DFT results

r2SCAN+rVV10//rev-vdW-DF2 predicts that the reaction SiF* + H* → HF* + Si* on Rh(100) (remark: the same calculation in rev-vdW-DF2 missed its lab check) has an activation energy relative to the separately adsorbed reactants of 2.36 eV.
r2SCAN+rVV10//rev-vdW-DF2 gives the surface step IrF6* + H* → IrF5* + HF* on an Ir(211) slab carrying 5.5 preadsorbed H atoms per nm² (lateral cell area: 1.09 nm²) (remark: the same calculation in rev-vdW-DF2 missed its lab check on clean surfaces' barriers; only an estimate, as no saddle converged) an activation energy relative to the separately adsorbed reactants of 0.91 eV.
r2SCAN+rVV10//rev-vdW-DF2 gives the reaction MoCp2* + H* → Mo(Cp)* + CpH* on Si-terminated hexagonal MoSi2(10-11) (remark: the same calculation in rev-vdW-DF2 missed its lab check; the surface itself rearranges; the path may rise further; only an estimate, as no saddle converged) an activation energy relative to the separately adsorbed reactants of 1.62 eV.